Calculated properties

ScCu3Zn2 in P63/mmc / r2SCAN / wavelength (dip in reflectance) 460 nm / reflectance (dip in reflectance) 42 %